First-principles data

According to our DFT code (PBEsol), HfO2: monoclinic HfO2 with 1 C and 2 N added, and 2 O removed, structure 61decd has an energy difference ΔE with respect to the starting configuration of -4.00 eV.

At the HSE06 level, SrSI (P21/c) shows a calculated direct band gap of 3.48 eV.

At the rev-vdW-DF2 level, Hf2BCl2 (R-3m) shows a net magnetization of 0.00 μ_B/atom.

At the VASP (PBE+U) level, Ag(100)|MgO|NiO|MgO at −1.5% strain shows a work function (WF) of 2.96 eV, an E_ord of 63.3 meV and a work of separation (WoS) of 0.332 J m-2.

At the r²SCAN level, ordered Hf0.5Zr0.5Ge (P21/c) shows a net magnetization of 0.00 μ_B/atom.

According to PBE, BaPd3 (Pm-3m) has a formation energy from the elements of -0.25 eV per atom.

At the r²SCAN level, KAuAlP (P3m1) shows a ρ of 4.66 g/cm³, a decomposition energy ΔE_d (compound minus competing phases) of 269 meV per atom and a cohesive energy of the solid of 3.17 eV per atom.

According to r²SCAN, WS2: monolayer WS2 with 4 O added and 1 S removed, structure ff47da has an energy difference ΔE with respect to the starting configuration of -0.56 eV.

According to PBEsol, Tl in Cu at 250 °C and −1.5 GPa (remark: positive pressure is hydrostatic tension) has a binding energy of the solute–vacancy pair of 0.418 eV, an exchange barrier E_ex of 0.299 eV and a solute-induced relaxation volume of 11.5 Å³.

According to HSE06, technetium dioxide (P42/mnm) has a calculated direct band gap of 1.10 eV.

At the r2SCAN+rVV10 level, La2IrGe2 (Cmcm) shows a ρ of 8.66 g/cm³, a cohesive energy of the solid of 5.71 eV per atom and a N(E_F) of 0.467 per eV per atom.

According to r²SCAN, pure-silica chabazite (SiO2) (R-3m) has a r2SCAN electronic dielectric constant of 1.73. Experiment gives SiO2 (phase not stated) an electronic permittivity of 2.37.

According to PBE, Cs2Pt2Ge (Immm) has a ρ of 5.05 g/cm³, a cohesive energy of the solid of 3.48 eV per atom and a N(E_F) of 0.61 per eV per atom.

At the optB86b-vdW level, moncheite (platinum ditelluride) shows a ρ of 9.96 g/cm³, a decomposition energy ΔE_d (compound minus competing phases) of -73 meV per atom and a N(E_F) of 0.46 per eV per atom. As measured, it has a density of 9.8 g/cm³ (CdI2 type, single crystal, slightly Pt-deficient, trace S, hydrostatic weighing).

According to effective-mass theory with HSE06 parameters and dopant level, InP (dopant: Cd, doping level: 1×10¹³/cm³, strain: +0.5%) has a binding energy E_b of 40.6 meV and a root-mean-square radius of 2.51 nm.

At the GW (G0W0@r2SCAN) level, KScTe2 (R-3m) (start: r²SCAN) shows a calculated band gap of 2.13 eV.

At the r²SCAN level, ThRh2 (P63/mmc) shows a formation energy from the elements of -0.84 eV per atom.

According to HSE06, LiErO2 (P21/c) (remark: 4f levels left out) has a calculated band gap of 5.86 eV.

At the r²SCAN level, NdRh2P2 (P4/nmm) (remark: 4f moments left out) shows a net magnetization of 0.00 μ_B/atom.

According to r²SCAN, ErPt2Si2 (103) (I4/mmm) has a surface energy per unit area of 1.32 J m-2.

At the r²SCAN level, RuIrSi (Pnma) shows a mean atomic volume of 13.2 Å³/atom.

According to HSE06, SrGaSiH (P3m1) has a calculated band gap of 0.93 eV.

According to r²SCAN, interstitial hydrogen in Sc2Co3Si5 (P4/mnc) has an E_b of one added H atom of -0.60 eV, a lattice volume expansion due to a single hydrogen interstitial of 2.5 Å³ and a change in the cell's net magnetic moment due to a single hydrogen interstitial of 0.11 μ_B.

At the optB86b-vdW level, Dy2GeI2 (R-3m) shows a formation energy from the elements of -1.26 eV per atom.